Calculated properties

YSc6AlN8 (space group Fm-3m)
functional: PBE
Sc₃AlN₄–YSc₃N₄ mixing energy (Pm3̄m endmembers as reference): -23.27 meV per atom